DFT results

According to HSE06-D3(BJ)//r2SCAN+rVV10, the reaction O-H* + SiH3(NiPr2) → O-SiH2(NiPr2)* + H2 (SiH3(NiPr2) = (diisopropylamino)silane) on amorphous SiO2 with 4.1 OH per nm² (1.45 nm² cell) (remark: not checked against measurements; one patch of a glass that a learned potential made; the slab has a lower form) has an overall energy change of reaction from isolated reactants to isolated products of -1.55 eV and a ΔE_rxn (separated reactants → separated products, surface annealed) of -1.68 eV.
According to r2SCAN+rVV10, the etch step (*Si)2SiBr2 + HBr(g) → (*Si)SiBr3 + *SiH (HBr breaking the Si-Si back bond; once the site has reacted with 1 Br2) on dimer-reconstructed Si(100)-(2×1) surface with each dimer atom capped by one Br (1.18 nm² supercell) (remark: not checked against measurements; includes the strain of a crowded layer; one ligand starts as a bridge to another atom; other bonds change too) has a reaction energy from the separated reactants to the product of -1.76 eV.
According to rev-vdW-DF2, SiCl3(a) → SiCl2(a) + Cl(a) on the Si-terminated (10-12) face of TaSi2 (remark: not checked against measurements) has a ΔE_rxn (species adsorbed separately) of -0.25 eV.
According to RPBE//rev-vdW-DF2, the dissociation step O2(a) → 2 O(a) over Ru(0001) with an acac surface density of 1.9 nm⁻² (1.59 nm² cell, acac: acetylacetonate) (remark: not checked against measurements; an adsorbed state may be short-lived) has a ΔE_rxn (species adsorbed separately) of -3.10 eV.
According to r2SCAN+rVV10//rev-vdW-DF2, the reaction Rh(EtCp)(cod)* + H* → Rh(cod)* + EtCpH* on Rh(211) (EtCpH: 1-ethylcyclopentadiene, cod: 1,5-cyclooctadiene) (remark: this method puts whole depositions too far uphill; the slab's lower magnetic state isn't used) has a ΔE_rxn (species adsorbed separately) of -1.35 eV.
At the optB88-vdW//r2SCAN+rVV10 level, the reaction hexyne → C6H10* (in which its C bonds to the surface's N; hexyne = 3-hexyne) on TiN(100) (clean surface) (surface cell area 1.16 nm²) (remark: not checked against measurements) shows a reaction energy to the adsorbed products, relative to the separated reactants of -0.73 eV.
According to r2SCAN+rVV10//rev-vdW-DF2, cyclo[CH2CHCHCH2CHCHCHCH]_ad + O_ad → cyclo[CH2CHCHCHCHCHCHCH]_ad + OH_ad on the (111) surface of Cu (remark: not checked against measurements) has a ΔE_rxn (species adsorbed separately) of -0.84 eV.
At the HSE06-D3(BJ)//r2SCAN+rVV10 level, the reaction [C6H6N]* + Mo(C6H6)2 → [C6H6N]Mo(C6H6)* + C6H6 at a full inhibitor layer of aniline (bound by aniline + OH* → C6H6N* + H2O; 4.5 per nm²) on amorphous Al2O3 with 7.2 OH/nm² (surface cell area 1.11 nm²) (remark: not checked against measurements; a structure isn't fully relaxed; one patch of a glass that a learned potential made; the slab has a lower form) shows a reaction energy to the adsorbed products, relative to the separated reactants of 1.99 eV and an overall energy change of reaction from isolated reactants to isolated products of 2.26 eV.